Relaxed structures from a DFT study of interstitial O near the interface of amorphous HfO2 on amorphous In3GaZn2O8

They can include metastable forms and reference structures, such as a clean host or a free molecule. Learned potentials proposed many of the starting structures, and made any amorphous part.

A periodic cell (Ga10Hf40In30O161Zn20, charge -2), relaxed in r2SCAN:
261
Lattice="11 0 0 0 11 0 0 0 26.6804" pbc="T T T"
O 4.358 5.676 0.307
In 1.803 9.227 0.274
O 5.063 10.925 0.582
O 3.554 8.241 0.739
Ga 0.869 4.078 0.75
O 10.536 5.373 0.889
In 9.654 1.838 0.959
Zn 5.107 1.831 1.098
O 0.497 7.737 1.094
Zn 7.007 7.321 1.262
O 7.083 5.234 1.368
O 7.458 9.632 1.448
O 8.937 7.336 1.536
In 9.651 9.391 1.795
O 0.602 2.602 1.9
O 0.737 10.188 1.872
In 1.9 0.959 1.971
O 1.964 5.034 2.012
In 3.706 6.481 2.091
Zn 7.262 0.422 2.226
In 4.904 9.445 2.236
In 8.928 5.261 2.332
O 3.581 2.203 2.407
O 6.481 2.349 2.433
Ga 0.79 6.464 2.425
O 9.267 0.394 2.472
Zn 5.97 4.196 2.522
O 5.556 7.451 2.519
O 9.173 3.19 2.748
O 3.126 10.482 2.932
O 2.179 7.354 3.292
Zn 3.033 3.814 3.356
O 4.586 5.039 3.493
O 5.871 10.879 3.533
O 10.56 5.914 3.667
In 1.596 9.27 3.725
Zn 4.276 0.937 3.81
Zn 7.752 2.408 3.938
O 10.343 9.078 3.879
In 10.968 3.366 3.988
O 7.915 5.646 4.176
O 0.661 1.268 4.25
In 9.936 0.082 4.555
O 4.681 8.695 4.588
In 5.689 6.769 4.653
In 9.291 7.376 4.684
O 8.036 0.721 4.934
O 1.838 3.818 4.87
O 7.402 8.143 4.889
In 6.421 9.86 5.367
O 3.505 1.313 5.478
O 6.999 3.118 5.622
O 9.741 3.667 5.629
Ga 8.026 4.689 5.786
O 1.926 9.278 5.787
O 3.789 6.717 6.013
Ga 3.596 8.525 6.15
In 1.52 1.357 6.205
In 2.52 5.17 6.345
O 6.281 5.541 6.277
O 10.728 0.059 6.537
O 9.979 7.967 6.556
Zn 5.474 3.642 6.832
In 7.595 1.445 6.893
O 4.788 9.78 6.905
Ga 4.227 0.518 6.978
Zn 0.407 9.194 6.997
O 7.467 10.376 7.177
O 8.752 5.392 7.379
O 5.569 1.644 7.465
O 3.753 4.053 7.54
O 0.903 5.534 7.519
In 10.449 4.01 7.677
O 2.655 0.536 7.914
O 0.777 2.356 7.924
Ga 9.094 7.133 7.897
O 9.008 2.32 8.091
Zn 6.387 6.088 8.09
In 10.278 0.581 8.555
O 2.877 8.093 8.578
O 7.488 7.622 8.7
O 6.343 4.102 8.768
O 0.497 9.764 8.903
Zn 1.343 6.751 8.976
In 6.955 9.733 9.066
O 10.305 7.042 9.277
Zn 2.078 2.08 9.373
In 2.639 10.005 9.391
Zn 5.4 1.353 9.468
In 4.334 4.455 9.546
O 5.309 6.403 9.741
O 9.029 10.033 9.734
O 4.86 10.454 9.686
O 7.251 1.182 9.764
In 7.971 3.343 9.784
O 9.97 4.261 9.809
O 3.973 2.469 9.948
O 2.655 5.628 10.176
Ga 10.479 8.783 10.291
O 10.41 1.234 10.509
In 3.671 7.43 10.494
O 2.278 0.519 10.757
Ga 9.753 5.935 10.794
O 1.135 7.8 10.822
In 6.944 7.08 11.017
O 6.536 9.103 11.114
O 1.617 3.025 11.182
O 7.952 5.274 11.186
In 8.535 0.553 11.267
O 9.09 7.676 11.36
In 10.582 3.063 11.617
Ga 5.044 10.118 11.614
O 3.425 9.104 11.665
Zn 0.728 0.387 11.836
O 8.474 2.696 11.803
In 3.523 1.955 11.968
O 4.005 4.085 12.14
In 2.021 4.883 12.056
O 10.792 9.703 12.089
O 10.831 5.249 12.183
O 5.381 0.891 12.281
O 5.295 6.803 12.49
In 1.386 8.355 12.797
Zn 8.082 4.258 12.925
O 8.03 10.677 13.041
In 9.128 8.794 13.135
O 10.796 1.502 13.161
Ga 4.981 5.152 13.225
O 2.221 6.47 13.479
O 2.592 0.994 13.597
O 5.173 9.842 13.681
O 6.401 4.143 13.776
O 1.208 3.902 13.94
O 10.687 7.571 13.947
Zn 5.807 8.009 13.956
O 7.678 7.726 14.089
Hf 6.346 0.408 14.204
O 9.251 4.658 14.416
Hf 0.087 5.657 14.387
Zn 3.366 10.37 14.364
Zn 9.775 0.715 14.692
Hf 1.17 2.052 14.686
O 2.243 8.776 14.731
O 4.339 5.319 14.994
O 5.222 1.948 15.088
O 8.072 0.439 15.4
Hf 3.112 6.954 15.388
O 0.465 10.934 15.397
Zn 8.334 6.718 15.534
O 10.416 2.419 15.684
Hf 5.836 3.917 15.742
O 4.881 7.973 15.681
O 1.535 5.817 15.97
O 2.463 2.397 16.224
O 5.837 10.763 16.17
O 10.048 5.987 16.275
O 3.108 10.751 16.315
O 7.509 2.826 16.368
Hf 9.279 3.904 16.407
O 6.986 5.458 16.365
Hf 1.366 9.741 16.664
Hf 4.351 1.235 16.835
O 7.657 7.945 17.046
Hf 5.82 8.932 17.182
Hf 7.804 0.94 17.319
O 4.679 3.421 17.329
O 2.511 7.827 17.329
O 10.814 8.307 17.398
O 0.132 4.1 17.616
Hf 0.652 6.437 17.708
O 9.495 10.691 17.662
Hf 2.019 3.328 17.909
O 8.641 4.651 18.212
O 5.954 1.286 18.307
O 9.236 2.068 18.285
Hf 7.103 6.028 18.33
Hf 9.044 8.818 18.336
O 5.323 7.39 18.425
O 4.508 9.892 18.528
O 7.237 10.037 18.512
O 1.3 10.667 18.485
O 3.374 1.9 18.675
O 2.204 5.168 18.759
O 0.905 2.131 19.126
Hf 10.495 0.558 19.239
O 5.991 4.831 19.328
Hf 5.255 3.015 19.432
Hf 10.055 3.667 19.437
Hf 3.611 8.143 19.354
O 10.692 5.859 19.525
O 8.372 7.186 19.483
O 1.49 7.704 19.748
O 10.01 9.487 20.017
Hf 5.92 10.699 20.03
Hf 2.518 0.669 20.078
O 6.84 2.457 20.5
O 4.534 1.03 20.724
O 9.843 1.929 20.722
O 8.726 4.498 20.731
Hf 1.544 5.765 20.661
O 3.646 6.592 20.669
O 2.745 9.7 20.723
O 5.122 9.045 20.922
O 0.661 0.175 21.01
O 0.498 3.982 21.05
O 4.303 3.69 21.129
Hf 9.314 6.34 21.149
Hf 0.732 9.07 21.194
O 7.365 10.678 21.366
O 2.321 1.915 21.714
O 0.122 6.972 21.895
Hf 7.509 3.483 22.001
Hf 0.336 2.134 22.09
O 8.056 7.616 22.072
Hf 4.426 5.487 22.213
O 6.436 5.205 22.372
O 2.287 5.625 22.541
Hf 3.949 9.125 22.599
Hf 8.271 9.534 22.623
Hf 4.173 2.125 22.651
O 2.005 8.552 22.81
O 10.282 9.394 22.799
O 4.23 0.017 23.134
O 8.871 5.367 23.082
O 6.217 2.341 23.247
O 8.936 2.61 23.264
O 4.857 7.365 23.286
O 4.054 4.031 23.6
O 0.636 0.668 23.725
O 0.472 3.247 23.811
Hf 7.274 6.609 23.817
Hf 1.385 6.865 23.832
O 7.349 8.68 24.21
O 8.659 10.933 24.228
Hf 9.759 4.2 24.534
O 3.249 1.825 24.565
Hf 7.556 1.692 24.679
Hf 10.541 10.241 24.702
O 10.968 5.895 24.892
O 3.767 9.184 24.879
O 6.162 0.185 24.952
O 5.78 5.739 24.983
O 2.835 6.282 25.033
O 0.636 8.499 25.236
Hf 4.163 0.1 25.311
Hf 1.202 1.885 25.273
O 8.079 3.502 25.466
O 8.443 6.299 25.473
Hf 3.897 4.259 25.575
Hf 4.513 7.353 25.619
Hf 7.319 9.871 26.07
O 10.867 0.567 26.197
O 10.627 3.115 26.186
O 9.337 9.15 26.201
O 5.316 3.054 26.294
O 2.193 3.501 26.283
Zn 6.747 4.601 26.291
Hf 10.085 7.109 26.35
O 6.158 8.215 26.403
O 2.403 0.316 26.504
O 7.965 0.967 26.64

A periodic cell (Ga10Hf40In30O161Zn20, charge -1, net moment 1 μB), relaxed in r2SCAN:
261
Lattice="11 0 0 0 11 0 0 0 26.6804" pbc="T T T"
In 1.832 9.207 0.201
O 4.351 5.712 0.326
O 4.943 0.043 0.5
O 3.592 8.279 0.746
Ga 0.786 4.092 0.764
O 10.402 5.354 0.834
In 9.595 1.76 0.952
Zn 5.228 1.841 1.085
O 0.483 7.714 1.117
O 7.001 5.334 1.44
Zn 6.931 7.462 1.44
O 7.117 9.649 1.457
O 8.886 7.403 1.598
O 0.912 10.159 1.84
In 1.945 0.943 1.948
O 0.566 2.585 1.923
In 9.924 9.281 1.862
O 1.875 5.088 1.996
In 4.957 9.589 2.032
In 3.703 6.532 2.083
O 3.527 2.229 2.34
In 8.895 5.289 2.348
O 9.371 0.238 2.429
Zn 5.871 4.178 2.432
Ga 0.788 6.533 2.546
O 9.096 3.182 2.701
O 6.142 2.325 2.755
O 5.436 7.628 2.848
Zn 7.523 10.829 2.934
O 3.268 10.508 2.99
Zn 2.928 3.817 3.246
O 2.254 7.339 3.349
O 4.516 5.038 3.482
O 10.461 5.998 3.671
Zn 4.466 1.107 3.764
In 1.826 9.287 3.831
O 5.808 10.659 3.826
Zn 7.695 2.441 3.872
O 10.756 8.956 3.911
In 10.926 3.197 3.972
O 7.848 5.68 4.218
O 8.282 9.313 4.168
O 0.646 1.167 4.283
In 9.961 10.839 4.6
In 5.642 6.481 4.694
In 9.177 7.486 4.666
O 1.797 3.831 4.808
O 8.216 0.907 4.897
O 3.533 1.337 5.428
In 6.663 9.625 5.505
O 9.792 3.723 5.629
O 7.03 3.128 5.663
Ga 8.108 4.672 5.794
O 3.805 6.806 5.846
O 7.028 7.614 5.795
O 1.991 9.206 5.932
In 1.56 1.259 6.202
In 2.562 5.144 6.236
O 6.203 5.331 6.381
O 4.781 9.645 6.541
O 10.741 0.008 6.581
O 9.921 7.98 6.552
Ga 3.44 8.367 6.728
Ga 4.272 0.404 6.827
In 7.68 1.435 6.857
Zn 5.499 3.507 6.87
Zn 0.381 9.147 7.009
O 7.555 10.388 7.228
O 5.604 1.548 7.385
O 8.732 5.366 7.424
O 3.812 4.104 7.503
O 0.996 5.517 7.494
In 10.515 3.994 7.676
O 2.757 0.409 7.864
O 0.846 2.315 7.907
Ga 9.095 7.121 7.901
O 9.065 2.309 8.089
Zn 6.489 6.036 8.135
O 2.984 8.06 8.528
In 10.329 0.558 8.578
O 6.359 4.017 8.793
O 7.532 7.595 8.793
O 0.57 9.727 8.918
Zn 1.369 6.658 9.026
In 7.057 9.736 9.127
O 10.355 7.019 9.258
Zn 5.431 1.315 9.402
Zn 2.109 2.057 9.366
In 2.68 9.978 9.462
In 4.368 4.43 9.56
O 4.94 10.4 9.614
O 5.34 6.371 9.737
O 7.287 1.125 9.759
In 8.021 3.306 9.775
O 10.019 4.246 9.795
O 9.105 10.022 9.756
O 4.005 2.434 9.901
O 2.69 5.615 10.181
Ga 10.535 8.762 10.288
O 10.452 1.232 10.517
In 3.747 7.356 10.632
O 2.297 0.536 10.747
Ga 9.777 5.914 10.78
O 1.243 7.811 10.785
In 6.99 7.072 11.027
O 1.651 3.022 11.168
O 7.983 5.262 11.17
O 6.597 9.095 11.155
In 8.586 0.557 11.294
O 9.154 7.663 11.347
In 10.618 3.058 11.634
O 3.469 9.152 11.557
Ga 5.106 10.13 11.59
O 8.502 2.691 11.791
Zn 0.767 0.381 11.867
In 3.556 1.95 11.952
O 4.047 4.082 12.094
In 2.043 4.855 12.077
O 10.836 9.681 12.08
O 5.413 0.895 12.25
O 10.858 5.245 12.169
O 5.247 6.816 12.448
In 1.369 8.326 12.805
Zn 8.092 4.248 12.918
In 9.133 8.779 13.124
O 8.065 10.666 13.055
O 10.791 1.49 13.161
Ga 4.983 5.155 13.218
O 2.258 6.468 13.448
O 2.59 0.986 13.565
O 5.175 9.845 13.651
O 6.41 4.164 13.764
O 1.21 3.884 13.928
O 10.683 7.552 13.937
Zn 5.809 8.018 13.946
O 7.669 7.65 14.008
Hf 6.347 0.411 14.215
O 9.267 4.625 14.402
Hf 0.079 5.635 14.388
Zn 3.369 10.372 14.359
Zn 9.771 0.705 14.709
Hf 1.171 2.029 14.694
O 2.258 8.77 14.699
O 4.334 5.32 14.974
O 5.218 1.95 15.068
O 8.06 0.438 15.406
Hf 3.114 6.962 15.388
O 0.468 10.925 15.381
Zn 8.314 6.725 15.528
O 10.424 2.411 15.687
Hf 5.836 3.92 15.737
O 4.886 7.974 15.665
O 1.526 5.823 15.952
O 2.464 2.405 16.216
O 5.812 10.761 16.15
O 10.033 5.984 16.257
O 3.095 10.759 16.3
O 7.505 2.828 16.355
Hf 9.277 3.898 16.411
O 6.973 5.467 16.358
Hf 1.362 9.743 16.678
Hf 4.341 1.242 16.831
O 7.652 7.962 17.021
Hf 5.809 8.94 17.183
Hf 7.798 0.95 17.328
O 4.681 3.423 17.316
O 2.498 7.842 17.306
O 10.801 8.31 17.389
O 0.122 4.111 17.61
Hf 0.64 6.44 17.702
O 9.487 10.704 17.662
Hf 2.006 3.337 17.906
O 8.63 4.66 18.204
O 5.945 1.293 18.298
O 9.227 2.084 18.279
Hf 7.091 6.034 18.327
Hf 9.034 8.828 18.331
O 5.31 7.399 18.417
O 4.495 9.906 18.518
O 7.223 10.044 18.503
O 1.29 10.677 18.48
O 3.363 1.909 18.666
O 2.192 5.178 18.75
O 0.894 2.141 19.12
Hf 10.484 0.571 19.244
O 5.978 4.838 19.318
Hf 5.243 3.022 19.431
Hf 10.044 3.682 19.442
Hf 3.603 8.158 19.365
O 10.679 5.872 19.516
O 8.356 7.199 19.475
O 1.483 7.717 19.74
O 10.002 9.497 20.008
Hf 5.903 10.71 20.028
Hf 2.504 0.687 20.083
O 6.829 2.469 20.494
O 4.521 1.051 20.714
O 9.831 1.945 20.72
O 8.71 4.513 20.728
Hf 1.53 5.778 20.659
O 3.631 6.604 20.67
O 2.724 9.715 20.726
O 5.093 9.054 20.911
O 0.645 0.188 21.011
O 0.484 3.996 21.046
O 4.29 3.712 21.128
Hf 9.296 6.354 21.149
Hf 0.711 9.08 21.197
O 7.343 10.679 21.365
O 2.301 1.937 21.711
O 0.107 6.981 21.886
Hf 7.491 3.498 22
Hf 0.317 2.148 22.101
O 8.035 7.628 22.07
Hf 4.414 5.508 22.22
O 6.422 5.223 22.363
O 2.27 5.638 22.542
Hf 4.154 2.168 22.644
Hf 3.917 9.142 22.592
Hf 8.251 9.545 22.633
O 1.981 8.557 22.815
O 10.263 9.399 22.8
O 4.176 0.044 23.106
O 8.857 5.382 23.087
O 6.189 2.358 23.239
O 8.912 2.626 23.267
O 4.84 7.388 23.282
O 4.042 4.065 23.611
O 0.615 0.68 23.738
O 0.445 3.262 23.818
Hf 7.261 6.619 23.808
Hf 1.363 6.865 23.837
O 7.345 8.681 24.23
O 8.654 10.943 24.216
O 3.251 1.894 24.571
Hf 9.731 4.205 24.554
Hf 7.536 1.697 24.669
Hf 10.516 10.254 24.713
O 6.146 0.168 24.919
O 10.935 5.91 24.894
O 3.737 9.195 24.874
O 5.756 5.755 24.969
O 2.814 6.298 25.053
O 0.594 8.493 25.247
Hf 4.126 0.139 25.257
Hf 1.176 1.898 25.293
O 8.037 3.519 25.47
O 8.404 6.288 25.49
Hf 3.869 4.27 25.594
Hf 4.519 7.367 25.591
Hf 7.307 9.895 26.097
O 10.836 0.565 26.209
O 10.591 3.089 26.197
O 2.148 3.534 26.305
Zn 6.78 4.712 26.307
O 9.306 9.176 26.276
O 2.355 0.319 26.42
O 5.331 3.151 26.366
Hf 10.037 7.095 26.36
O 6.152 8.176 26.428
O 7.93 0.964 26.595

A periodic cell (Ga10Hf40In30O161Zn20, charge -1, net moment 1 μB), relaxed in r2SCAN:
261
Lattice="11 0 0 0 11 0 0 0 26.6804" pbc="T T T"
O 4.371 5.72 0.314
In 1.761 9.212 0.277
O 5.018 0.006 0.49
O 3.542 8.259 0.726
Ga 0.807 4.085 0.762
O 10.441 5.354 0.873
In 9.624 1.786 0.958
Zn 5.136 1.84 1.079
O 0.472 7.703 1.126
O 7.019 5.289 1.448
Zn 6.923 7.385 1.429
O 7.302 9.695 1.449
O 8.871 7.362 1.565
O 0.745 10.188 1.844
In 1.897 0.922 1.925
O 0.588 2.586 1.922
In 9.644 9.332 1.914
O 1.92 5.059 1.99
In 4.959 9.512 1.961
In 3.702 6.498 2.081
O 3.563 2.16 2.387
In 8.908 5.281 2.367
O 9.271 0.348 2.488
Zn 5.94 4.077 2.452
Ga 0.79 6.492 2.505
Zn 7.287 0.3 2.554
O 6.413 2.223 2.552
O 9.142 3.197 2.752
O 5.436 7.598 2.813
O 3.185 10.42 2.901
Zn 2.977 3.789 3.262
O 2.237 7.319 3.332
O 4.587 4.983 3.451
O 10.497 5.971 3.68
O 5.759 10.678 3.655
Zn 4.272 0.904 3.8
In 1.731 9.251 3.799
O 10.673 8.999 3.933
Zn 7.778 2.466 3.972
In 10.956 3.259 4
O 8.225 9.17 4.052
O 7.872 5.701 4.238
O 0.592 1.2 4.309
In 9.883 10.894 4.582
In 5.663 6.492 4.692
In 9.23 7.454 4.687
O 1.823 3.883 4.79
O 8.05 0.787 4.954
In 6.701 9.838 5.372
O 3.462 1.313 5.453
O 9.765 3.712 5.643
O 7.051 7.794 5.636
O 7.024 3.128 5.656
Ga 8.06 4.688 5.835
O 3.802 6.838 5.801
O 1.964 9.229 5.901
In 1.501 1.196 6.23
In 2.554 5.186 6.244
O 6.235 5.408 6.383
O 4.783 9.685 6.437
O 9.921 7.958 6.576
O 10.673 10.994 6.575
Ga 3.443 8.407 6.681
Ga 4.243 0.406 6.858
In 7.621 1.464 6.922
Zn 5.461 3.556 6.869
Zn 0.364 9.151 7.002
O 7.516 10.398 7.231
O 5.553 1.562 7.4
O 3.768 4.143 7.522
O 8.743 5.355 7.455
O 0.967 5.533 7.485
In 10.507 3.989 7.68
O 2.724 0.377 7.883
O 0.817 2.291 7.921
Ga 9.1 7.103 7.93
O 9.049 2.322 8.106
Zn 6.449 6.029 8.157
O 2.982 8.071 8.484
In 10.284 0.553 8.581
O 6.335 4.026 8.806
O 7.518 7.585 8.782
O 0.535 9.731 8.909
Zn 1.369 6.668 9.013
In 7.026 9.713 9.104
O 10.359 7.021 9.285
Zn 5.405 1.314 9.408
Zn 2.089 2.038 9.37
In 2.643 9.949 9.482
In 4.335 4.43 9.56
O 4.924 10.393 9.609
O 7.266 1.154 9.75
In 8.002 3.326 9.788
O 10.011 4.246 9.811
O 5.321 6.375 9.76
O 9.071 10.02 9.756
O 3.977 2.431 9.906
O 2.665 5.624 10.191
Ga 10.514 8.772 10.289
O 10.423 1.223 10.524
In 3.73 7.357 10.65
O 2.279 0.523 10.757
Ga 9.767 5.912 10.794
O 1.271 7.862 10.767
In 6.976 7.072 11.038
O 6.59 9.098 11.149
O 1.635 3.014 11.176
O 7.971 5.264 11.181
In 8.544 0.558 11.284
O 9.14 7.663 11.353
In 10.601 3.052 11.632
O 3.473 9.156 11.575
Ga 5.102 10.132 11.587
O 8.486 2.691 11.802
Zn 0.741 0.381 11.864
In 3.542 1.945 11.954
O 4.035 4.081 12.097
In 2.031 4.847 12.084
O 10.819 9.677 12.079
O 5.407 0.896 12.247
O 10.853 5.25 12.18
O 5.237 6.818 12.461
In 1.361 8.331 12.805
Zn 8.082 4.246 12.927
In 9.121 8.783 13.128
O 8.05 10.668 13.054
O 10.789 1.493 13.167
Ga 4.971 5.154 13.221
O 2.252 6.474 13.444
O 2.592 0.992 13.577
O 5.174 9.849 13.658
O 6.399 4.166 13.769
O 1.206 3.891 13.939
O 10.677 7.558 13.938
O 7.662 7.651 14.013
Zn 5.802 8.022 13.952
Hf 6.342 0.415 14.216
O 9.258 4.629 14.408
Hf 0.071 5.641 14.392
Zn 3.367 10.373 14.36
Zn 9.769 0.71 14.711
Hf 1.169 2.033 14.697
O 2.251 8.774 14.701
O 4.324 5.32 14.978
O 5.212 1.953 15.073
O 8.058 0.442 15.405
Hf 3.108 6.966 15.387
O 0.465 10.928 15.384
Zn 8.306 6.724 15.532
O 10.421 2.413 15.691
Hf 5.828 3.923 15.742
O 4.879 7.977 15.67
O 1.521 5.831 15.952
O 2.46 2.405 16.222
O 5.814 10.765 16.155
O 10.027 5.988 16.261
O 3.095 10.757 16.304
O 7.499 2.831 16.357
Hf 9.273 3.899 16.412
O 6.961 5.471 16.364
Hf 1.358 9.745 16.678
Hf 4.336 1.242 16.834
O 7.648 7.965 17.022
Hf 5.807 8.942 17.185
Hf 7.793 0.952 17.326
O 4.674 3.427 17.323
O 2.496 7.843 17.311
O 10.799 8.313 17.389
O 0.12 4.113 17.611
Hf 0.637 6.443 17.703
O 9.483 10.706 17.661
Hf 2.005 3.339 17.91
O 8.627 4.663 18.204
O 5.94 1.294 18.299
O 9.223 2.086 18.278
Hf 7.085 6.035 18.333
Hf 9.032 8.83 18.331
O 5.308 7.4 18.42
O 4.494 9.907 18.522
O 7.221 10.047 18.508
O 1.286 10.682 18.48
O 3.359 1.909 18.67
O 2.187 5.18 18.752
O 0.889 2.145 19.125
Hf 10.48 0.573 19.242
O 5.978 4.838 19.331
Hf 5.24 3.021 19.432
Hf 10.042 3.684 19.439
Hf 3.599 8.159 19.362
O 10.677 5.875 19.518
O 8.352 7.202 19.478
O 1.478 7.719 19.743
O 10.004 9.498 20.004
Hf 5.903 10.711 20.032
Hf 2.5 0.688 20.085
O 6.828 2.456 20.492
O 4.519 1.05 20.715
O 9.823 1.949 20.721
O 8.703 4.516 20.721
Hf 1.53 5.781 20.662
O 3.627 6.6 20.664
O 2.72 9.715 20.726
O 5.093 9.053 20.91
O 0.64 0.191 21.011
O 0.478 4 21.049
O 4.286 3.705 21.129
Hf 9.3 6.354 21.144
Hf 0.705 9.082 21.199
O 7.34 10.668 21.377
O 2.297 1.938 21.712
O 0.108 6.983 21.891
Hf 7.499 3.485 21.994
Hf 0.311 2.15 22.099
O 8.04 7.621 22.081
Hf 4.415 5.506 22.213
O 6.427 5.208 22.375
O 2.273 5.64 22.546
Hf 4.154 2.163 22.644
Hf 3.913 9.139 22.588
Hf 8.229 9.536 22.655
O 1.973 8.565 22.819
O 10.245 9.398 22.802
O 4.179 0.044 23.103
O 8.878 5.373 23.075
O 6.194 2.358 23.235
O 8.918 2.618 23.27
O 4.814 7.371 23.269
O 4.051 4.065 23.616
O 0.611 0.677 23.729
O 0.445 3.263 23.82
Hf 7.285 6.594 23.807
Hf 1.366 6.87 23.841
O 7.301 8.655 24.25
O 8.639 10.923 24.235
O 3.238 1.873 24.563
Hf 9.731 4.22 24.562
Hf 7.542 1.702 24.667
Hf 10.519 10.246 24.713
O 3.77 9.195 24.847
O 6.144 0.189 24.91
O 10.952 5.909 24.909
O 5.78 5.784 24.983
O 2.821 6.3 25.059
Hf 4.129 0.127 25.251
Hf 1.175 1.9 25.275
O 0.602 8.498 25.252
O 8.031 3.524 25.463
O 8.431 6.264 25.483
Hf 3.86 4.288 25.593
Hf 4.518 7.375 25.579
Hf 7.306 9.906 26.083
O 10.846 0.576 26.196
O 10.595 3.103 26.2
O 9.304 9.162 26.248
O 2.158 3.521 26.3
Zn 6.766 4.692 26.316
O 5.304 3.148 26.368
Hf 10.054 7.112 26.376
O 2.378 0.308 26.458
O 6.096 8.239 26.524
O 7.954 0.971 26.596
